{"compound": "amorphous Si3N4 surface with 4.3 NH2 nm⁻² and 4.3 NH nm⁻²", "system": "HfCl4 adsorbed on a full inhibitor layer of dichlorodimethylsilane (bound by SiMe2Cl2 + H* → SiC2H6Cl* + HCl; 2.6 per nm²), less one molecule per cell,, cell footprint 1.16 nm²", "method": "transition-state theory on HSE06-D3(BJ)//r2SCAN+rVV10", "remark": "not checked against measurements; one patch of a glass that a learned potential made; the slab has a lower form; with estimated vibrations", "Arrhenius E_des for intact molecular desorption at 250 °C [eV]": 1.94, "log10(k_des/s⁻¹) for molecular desorption at 150 °C": -4.3, "log10(k_des/s⁻¹) for molecular desorption at 250 °C": 0.2, "log10(k_des/s⁻¹) for molecular desorption at 350 °C": 3.1}
{"compound": "TiN(111) with a full monolayer of O at the next-layer N lattice sites and 1/3 ML H bonded to O", "system": "MoF6 adsorbed, cell footprint 0.93 nm²", "method": "transition-state theory on rev-vdW-DF2//r2SCAN+rVV10", "remark": "not checked against measurements; includes a rearrangement of the surface", "Arrhenius E_des for intact molecular desorption at 250 °C [eV]": 1.36, "log10(k_des/s⁻¹) for molecular desorption at 150 °C": 0.3, "log10(k_des/s⁻¹) for molecular desorption at 250 °C": 3.4, "log10(k_des/s⁻¹) for molecular desorption at 350 °C": 5.5, "log10(k_des/s⁻¹) for molecular desorption at 450 °C": 6.9}
{"compound": "methylated amorphous SiO2 (a model of SiOCH), with 2.8 Si-CH3 and 1.4 OH per nm², carrying the product of O-H* + Ru(EtCp)2 → O-Ru(EtCp)* + EtCpH", "system": "H2 adsorbed, 1.45 nm² cell", "method": "transition-state theory on r2SCAN+rVV10", "remark": "not checked against measurements; one patch of a glass that a learned potential made; the precursor's own reaction is doubtful; the slab may have a lower form", "Arrhenius E_des for intact molecular desorption at 250 °C [eV]": 0.43, "log10 of the prefactor of molecular desorption in s⁻¹ at 250 °C": 15.3, "log10(k_des/s⁻¹) for molecular desorption at 150 °C": 10.1, "log10(k_des/s⁻¹) for molecular desorption at 250 °C": 11.1, "log10(k_des/s⁻¹) for molecular desorption at 350 °C": 11.8, "log10(k_des/s⁻¹) for molecular desorption at 450 °C": 12.2}
{"compound": "Mo (110), bare", "system": "imidazole adsorbed, cell footprint 1.12 nm²", "method": "transition-state theory on optB88-vdW//r2SCAN+rVV10", "remark": "not checked against measurements", "Arrhenius E_des for intact molecular desorption at 250 °C [eV]": 2.15, "log10(k_des/s⁻¹) for molecular desorption at 150 °C": -7.1, "log10(k_des/s⁻¹) for molecular desorption at 250 °C": -2.1, "log10(k_des/s⁻¹) for molecular desorption at 350 °C": 1.2, "log10(k_des/s⁻¹) for molecular desorption at 450 °C": 3.5}
{"compound": "amorphous HfO2 with a surface F density of 6.7 nm⁻²", "system": "aniline adsorbed, cell footprint 1.19 nm²", "method": "transition-state theory on optB88-vdW//r2SCAN+rVV10", "remark": "not checked against measurements; includes a rearrangement of the surface; one patch of a glass that a learned potential made; the slab has a lower form", "Arrhenius E_des for intact molecular desorption at 250 °C [eV]": 1.37, "log10(k_des/s⁻¹) for molecular desorption at 150 °C": 1.2, "log10(k_des/s⁻¹) for molecular desorption at 250 °C": 4.3, "log10(k_des/s⁻¹) for molecular desorption at 350 °C": 6.4, "log10(k_des/s⁻¹) for molecular desorption at 450 °C": 7.9}
{"compound": "a-Al2O3 with an OH site density of 7.2 sites/nm²", "system": "(dimethylamino)trimethylsilane adsorbed, cell footprint 1.11 nm²", "method": "transition-state theory on ωB97M-V//r2SCAN+rVV10", "remark": "not checked against measurements; one patch of a glass that a learned potential made; the slab has a lower form", "Arrhenius E_des for intact molecular desorption at 250 °C [eV]": 1.14, "log10(k_des/s⁻¹) for molecular desorption at 150 °C": 6.4, "log10(k_des/s⁻¹) for molecular desorption at 250 °C": 9.1, "log10(k_des/s⁻¹) for molecular desorption at 350 °C": 10.8, "log10(k_des/s⁻¹) for molecular desorption at 450 °C": 12.1}
{"compound": "a-TiO2 with an OH site density of 4.1 sites/nm²", "system": "aniline adsorbed, cell footprint 1.46 nm²", "method": "transition-state theory on optB88-vdW//r2SCAN+rVV10", "remark": "not checked against measurements; one patch of a glass that a learned potential made", "Arrhenius E_des for intact molecular desorption at 250 °C [eV]": 1.23, "log10(k_des/s⁻¹) for molecular desorption at 150 °C": 3.3, "log10(k_des/s⁻¹) for molecular desorption at 250 °C": 6.1, "log10(k_des/s⁻¹) for molecular desorption at 350 °C": 8.0, "log10(k_des/s⁻¹) for molecular desorption at 450 °C": 9.3}
{"compound": "bare W(110)", "system": "(cyclopentadienyl)tris(dimethylamido)hafnium adsorbed on a full inhibitor layer of thiophene (bound by thiophene → C4H4S*; 2.7 per nm²), less one molecule per cell,, 1.48 nm² cell", "method": "transition-state theory on optB88-vdW//r2SCAN+rVV10", "remark": "not checked against measurements; its electronic state is in doubt; with estimated vibrations", "Arrhenius E_des for intact molecular desorption at 250 °C [eV]": 1.03, "log10(k_des/s⁻¹) for molecular desorption at 150 °C": 6.8, "log10(k_des/s⁻¹) for molecular desorption at 250 °C": 9.1, "log10(k_des/s⁻¹) for molecular desorption at 350 °C": 10.7}
{"compound": "Si0.5Ge0.5(100)-(2×1), with one H on each dimer atom", "system": "SiH4 adsorbed, 1.22 nm² cell", "method": "transition-state theory on r2SCAN+rVV10", "remark": "not checked against measurements; one random arrangement of the alloy", "Arrhenius E_des for intact molecular desorption at 250 °C [eV]": 0.09, "log10 of the prefactor of molecular desorption in s⁻¹ at 250 °C": 13.7, "log10(k_des/s⁻¹) for molecular desorption at 150 °C": 12.6, "log10(k_des/s⁻¹) for molecular desorption at 250 °C": 12.9, "log10(k_des/s⁻¹) for molecular desorption at 350 °C": 13.0, "log10(k_des/s⁻¹) for molecular desorption at 450 °C": 13.0}
{"compound": "Ru (0001), bare", "system": "tetraisopropoxohafnium adsorbed on a full inhibitor layer of (dimethylamino)trimethylsilane (bound by SiMe3(NMe2) → SiC5H14N* + ½ H2; 1.9 per nm²), less one molecule per cell,, cell footprint 1.57 nm²", "method": "transition-state theory on optB88-vdW//r2SCAN+rVV10", "remark": "not checked against measurements; with estimated vibrations", "Arrhenius E_des for intact molecular desorption at 250 °C [eV]": 2.07, "log10(k_des/s⁻¹) for molecular desorption at 150 °C": -3.2, "log10(k_des/s⁻¹) for molecular desorption at 250 °C": 1.6, "log10(k_des/s⁻¹) for molecular desorption at 350 °C": 4.8}
{"compound": "hydroxylated (-111) surface of monoclinic ZrO2, with 4.5 bridging OH groups per nm²", "system": "tetrakis(ethylmethylamido)hafnium adsorbed, cell footprint 1.33 nm²", "method": "transition-state theory on optB88-vdW//r2SCAN+rVV10", "remark": "not checked against measurements; includes a rearrangement of the surface", "Arrhenius E_des for intact molecular desorption at 250 °C [eV]": 2.03, "log10(k_des/s⁻¹) for molecular desorption at 150 °C": 0.6, "log10(k_des/s⁻¹) for molecular desorption at 250 °C": 5.3, "log10(k_des/s⁻¹) for molecular desorption at 350 °C": 8.4, "log10(k_des/s⁻¹) for molecular desorption at 450 °C": 10.6}
{"compound": "a-Ta2O5 with an OH site density of 4.7 sites/nm²", "system": "dicarbonyl(cyclopentadienyl)(ethyl)ruthenium adsorbed, cell footprint 1.27 nm²", "method": "transition-state theory on optB88-vdW//r2SCAN+rVV10", "remark": "not checked against measurements; one patch of a glass that a learned potential made; the slab has a lower form", "Arrhenius E_des for intact molecular desorption at 250 °C [eV]": 1.20, "log10(k_des/s⁻¹) for molecular desorption at 150 °C": 4.1, "log10(k_des/s⁻¹) for molecular desorption at 250 °C": 6.8, "log10(k_des/s⁻¹) for molecular desorption at 350 °C": 8.7, "log10(k_des/s⁻¹) for molecular desorption at 450 °C": 10.0}
{"compound": "bare Cu(111)", "system": "HfCl4 adsorbed on a full inhibitor layer of 1-hexyne (bound by BuCCH → C6H9* + ½ H2; 6.1 per nm²), less one molecule per cell,, 1.48 nm² cell", "method": "transition-state theory on r2SCAN+rVV10", "remark": "not checked against measurements; the adsorbed precursor has a lower state, perhaps behind a barrier; with estimated vibrations", "Arrhenius E_des for intact molecular desorption at 250 °C [eV]": 0.43, "log10 of the prefactor of molecular desorption in s⁻¹ at 250 °C": 16.5, "log10(k_des/s⁻¹) for molecular desorption at 150 °C": 11.3, "log10(k_des/s⁻¹) for molecular desorption at 250 °C": 12.3, "log10(k_des/s⁻¹) for molecular desorption at 350 °C": 12.9}
{"compound": "a-Si2N2O surface with 1.7 NH2 nm⁻², 3.4 OH nm⁻² and 3.4 NH nm⁻²", "system": "GeCl4 adsorbed, cell footprint 1.18 nm²", "method": "transition-state theory on HSE06-D3(BJ)//r2SCAN+rVV10", "remark": "not checked against measurements; includes a surface proton's move; one patch of a glass that a learned potential made; the slab has a lower form", "Arrhenius E_des for intact molecular desorption at 250 °C [eV]": 0.70, "log10(k_des/s⁻¹) for molecular desorption at 150 °C": 9.2, "log10(k_des/s⁻¹) for molecular desorption at 250 °C": 10.8, "log10(k_des/s⁻¹) for molecular desorption at 350 °C": 11.9, "log10(k_des/s⁻¹) for molecular desorption at 450 °C": 12.7}